Computed values

At the PBEsol level, the band of the rock of GeH2 bonded to Ge (mixed with the rock of GeH2 bonded to two Ge; one mode per cell) at the reacting site after the step Ge2H6(g) → Ge2H5* + H* (at neighbouring atoms of two dimers in one row (bare Si and bare Ge)) on clean Si(001)-(2×1) surface (2.4 nm² cell) (remark: not checked against measurements; the product may have lower forms) shows an out-of-plane IR intensity per cell of 0.0 km/mol.
At the r2SCAN level, an O atom (bonded to 3 In; 2.91 Å from the defect) at an O vacancy holding one H (charge +1; as H on metal; the missing O was bonded to 4 In; nearest metals In at 2.1 Å, In at 2.2 Å, In at 2.3 Å, In at 2.8 Å and In at 3.8 Å) in amorphous In-Ga-Zn oxide (In:Ga:Zn = 4:1:1) (remark: not checked against measurements; a learned potential made the glass; without the cell's charged background, about 0.2 eV higher per unit of positive charge; with the core hole its sign may differ) shows an O 1s XPS binding energy shift (initial-state approximation) referenced to the mean of all O sites in the defect-free film of -0.08 eV and a change in the atom's initial-state O 1s binding energy on introducing the defect of 0.20 eV.
According to RPBE on r²SCAN geometries, B on W's site in amorphous WN (mean over sites) (remark: not checked against measurements; a learned potential made the glass; some hops differ from the host atom's; only 1 site gave a value; sites were chosen for an easy hop of the host's atom) has a relative activation energy for vacancy hopping vs W (barrier difference less binding) of 1.15 eV.
At the HSE06//r²SCAN+rVV10 level, the removal of one surface atom as TiF4(g) on TiO2-terminated (001) surface of tetragonal SrTiO3, bare before adsorbing 14.9 HF per nm² (1.21 nm² cell) (remark: not checked against measurements; a rebuilt layer, which a real surface needn't reach; an upper bound) shows an energy of removal at the most favourable site found, using surface ligands where any are needed of 2.90 eV.
At the r²SCAN+rVV10 level, the reaction Ga(CH3)2* → GaCH3* + CH3* (decomposition of an adsorbed fragment; the group's CH3 moves to a surface Ga atom that is bonded to its site, and its Ga atom bonds to a surface Ga atom that is bonded to its site) at two bonded surface atoms (Ga-CH3 and P-Ga(CH3)2) on otherwise pristine GaP(110) surface (1.25 nm² cell) (remark: charges from the smooth valence density) shows a QTAIM charge on the reacting P atom at the transition state of -0.92 e and a QTAIM charge on the reacting C atom at the transition state of -0.50 e.
According to RPBE//rev-vdW-DF2, MoOCl4 adsorbate on tetragonal MoSi2(112) (Si termination) precovered with N(CH3)2 at 3.2 nm⁻² (1.24 nm² cell) (remark: the same calculation in rev-vdW-DF2 missed its lab check on clean surfaces) has an adsorbate binding energy (negative = attractive) of -0.28 eV.
According to B3LYP-D4/C-PCM, Ge-Si bond oxidation in an aqueous medium with H2O2 as the oxidizing agent (SiGe represented by a GeH2F-SiH3 cluster) (3 further explicit waters, etchant at 1 mol/L, multistep oxidation) (remark: this method missed its lab check; ωB97M-V's barriers for Ge and SiGe are far above those from measured etch rates) has a ΔG at 25 °C from the lower to the upper of the two points defining the ωB97M-V barrier of 108.3 kJ mol⁻¹.
At the LAK on r²SCAN geometries level, a Ga atom (with a share of the trapped electrons; neighbours O at 1.88, 1.90 and 1.92 Å; nearest metal In at 2.58 Å; 1.55 Å from the defect) at an O vacancy with one H 4.2 Å away (charge -1; as H on metal; the missing O was bonded to 1 In and 3 Zn; the metals nearest to the vacant site are Ga at 1.5 Å, In at 1.8 Å, Zn at 2.5 Å, Zn at 2.6 Å and Zn at 3.3 Å) in amorphous multicomponent oxide with In, Ga and Zn cations in a mole ratio of 1:1:4 (remark: such values missed their lab check; a learned potential made the glass; metals trap two of the electrons, and in HSE06 such forms are almost never as stable as charge +1) shows a ⁷¹Ga C_Q of -23.8 MHz and an EFG asymmetry parameter η of 0.66.
According to HSE06, the magnesium-sulfur pair (MgHf–SO) in baddeleyite-type HfO2 (charge +1, spin 1/2, on the O site with 3 Hf at a mean 2.08 Å, about C1 symmetry, nucleus: O with 3 Hf at 2.06 to 2.16 Å, 2.57 Å from the atom with the most spin) (remark: this charge is never the stable one) has an a_iso(¹⁷O) of -27.2 MHz, a ¹⁷O dipolar hyperfine coupling T (A∥ = a_iso + 2T) of -14.4 MHz, an eQV_zz/h at the ¹⁷O nucleus of 1.23 MHz, an EFG asymmetry parameter η of 0.57, a spin-up minus spin-down electron count in the atom's Voronoi cell of 0.088 electrons and a Ns↑ − Ns↓ in the atom's PAW sphere of 0.004 electrons.
At the LAK on r²SCAN geometries level, an O atom (neighbours Zn at 2.09 Å (which has 4 O), In at 2.19 Å (5 O), In at 2.25 Å (5 O), In at 2.31 Å (4 O); 2.42 Å from the defect) at an O vacancy holding one H (charge -1; as H on metal; the missing O was bonded to 2 In and 2 Zn; nearest metals Zn at 1.8 Å, Zn at 1.9 Å, In at 2.1 Å, In at 2.6 Å and Zn at 3.7 Å) in amorphous multicomponent oxide with In, Ga and Zn cations in a mole ratio of 3:1:1 (remark: such values missed their lab check; a learned potential made the glass; it may ionize in a larger cell; metals trap two of the electrons, and in HSE06 such forms are almost never as stable as charge +1) shows a ¹⁷O quadrupolar coupling constant C_Q of -1.19 MHz and an EFG asymmetry parameter η of 0.67.
According to PBEsol on HSE06 geometries, the lithium-tin pair (LiGa–SnGa) in β-Ga2O3 (charge 0, spin 1/2, on the Ga site with 6 O at a mean 2.00 Å and the Ga site with 6 O at a mean 2.00 Å, about C1 symmetry, nucleus: Ga with 4 O at 1.81 to 1.90 Å, 1.9 Å from the atom with the most spin) (remark: the isotropic part lacks core polarization) has an isotropic hyperfine parameter a(⁶⁹Ga) of -70.9 MHz and an axial hyperfine coupling constant b of ⁶⁹Ga (with A∥ = a + 2b) of 2.19 MHz.
According to PBEsol on rescaled r²SCAN geometries, a freestanding NW (wire axis ∥ [100], D = 1.48 nm) of HfSi2 in Cmcm, no. 63 (39 atoms per repeat, as Hf13Si26) (remark: not checked against measurements; partly reconstructed from the ideal cut) has an E − E_bulk per atom at 0 K of 0.527 eV atom⁻¹ and an effective surface energy γ_eff at 0 K (excess energy per nominal area) of 1.96 J/m^2.